Calculated properties

Sc2Cu2Zn3 [C2/m, no. 12], (100) surface plane, 4.2-Å-thick slab by DFT-HSE06 -> work function Φ 3.32 eV
MgCd2S2Te [Cm, no. 8] by DFT-HSE06 -> computed energy band gap 1.00 eV
Ni2PO5 [Fddd, no. 70], neutral vacancy on the nickel sublattice, pure-element reservoirs, 32-atom supercell by DFT-PBEsol -> defect formation enthalpy ΔH_f 2.65 eV
Y3Co3In [Cmcm, no. 63] by r²SCAN+rVV10 -> D(E) averaged from about 0.4 eV below to about 0.4 eV above E_F 0.846 states/eV per atom, degree of spin polarisation around E_F -26.96 %, maximum local spin moment 1.328 μ_B
Mg13Ag2 [P-1], In substituting for Ag, 1 in 6 by OFR2 -> D(E) averaged from about 0.4 eV below to about 0.4 eV above E_F 0.360 states/eV per atom
Po [R-3m, no. 166], (10-10) surface plane, 5.5-Å-thick slab by DFT-PBEsol -> mean nearest-neighbor separation 2.863 Å, height difference between the highest and lowest nuclei in the film 3.721 Å, shortest interatomic distance d_min 2.863 Å
Ni4Zn, (110) thin film, approximately 12 Å thick, {210} in cubic notation, with copper replacing the outermost nickel by DFT-PBEsol -> magnetic moment per atom 0.18 Bohr magnetons per atom
Sc5AlN6 [Pmmm, no. 47], neutral vacancy on the aluminum sublattice, 48-atom simulation cell by DFT-HSE06 (remark: doubtful) -> total spin moment per cell 0.000 μ_B, maximum local spin moment 0.001 μ_B
Zn7S6Se [R3m, no. 160] by HISS -> computed widest DOS gap near the Fermi level E_F 3.175 eV, computed energy separation between the highest filled and lowest empty states 3.175 eV
Nb3B4 [Immm, no. 71], (010) surface plane, 6.6-Å-thick slab by DFT-HSE06 -> D(E) averaged from about 0.2 eV below to about 0.2 eV above E_F 0.460 states/eV per atom
BiSbSe3 [Pmn21], sheet, 1 layer by rVV10 -> formation enthalpy -0.17 eV/atom
YAuAgIn [F-43m, no. 216] by DFT-r2SCAN -> formation enthalpy -0.61 eV/atom
Sc3AsTe2 [C2/c, no. 15], neutral tellurium-on-scandium antisite defect (site 2 of 2), 36-atom simulation cell by DFT-HSE06 -> D(E) averaged from about 0.4 eV below to about 0.4 eV above E_F 0.377 states/eV per atom
YbBi2O4I [P4/mmm, no. 123], neutral vacancy on the bismuth sublattice, 32-atom simulation cell by WC -> D(E) averaged from about 0.4 eV below to about 0.4 eV above E_F 1.749 states/eV per atom
LaCu2P2 [P-3m1, no. 164], (10-11) surface plane, 12.1-Å-thick slab by DFT-r2SCAN -> mean nearest-neighbor separation 2.440 Å, height difference between the highest and lowest nuclei in the film 9.615 Å, shortest interatomic distance d_min 2.251 Å
Hf2SnS6 [P-31m], sheet, 1 layer by rVV10 -> conduction-band effective mass 0.41 m_e
In4Ga4Se5Te3 [Pm, no. 6] by M08-SO -> computed widest DOS gap near the Fermi level E_F 2.495 eV, computed energy separation between the highest filled and lowest empty states 2.495 eV
SrCa2Pt [Pnma, no. 62], neutral vacancy on the strontium sublattice, pure-element reservoirs, 32-atom supercell by DFT-PBEsol (remark: doubtful) -> defect formation enthalpy ΔH_f 1.66 eV
SrNbNO2 [I4cm, no. 108] by MACE-MPA-0+D3(BJ) (machine-learned potential) -> bulk modulus B 151 GPa
Ag2SeO3 [P21/c], Ga substituting for Se, 1 in 8 by DFT-PBEsol -> total spin moment per cell 0.996 μ_B, maximum local spin moment 0.176 μ_B
ZrVAt6 [P-31m, no. 162], neutral zirconium-on-astatine antisite defect, 24-atom simulation cell by rev-vdW-DF2 -> computed energy separation between the highest filled and lowest empty states 0.063 eV
Zr4InGeN2 [P-6m2], neutral N vacancy, 32-atom cell by r²SCAN+SOC -> D(E) averaged from about 0.4 eV below to about 0.4 eV above E_F 0.478 states/eV per atom
RhAu4, (101) film, about 10 Å thick ({531} on the underlying cubic axes), with Cu for the outermost Au by DFT-HSE06 -> work function Φ 4.99 eV
MgZnAl [P31m, no. 157], neutral aluminum-on-zinc antisite defect (next to 3 Al and 6 Mg), pure-element reservoirs, 27-atom supercell by DFT-HSE06 (remark: doubtful: it includes the strain energy of another functional's geometry) -> defect formation enthalpy ΔH_f 0.18 eV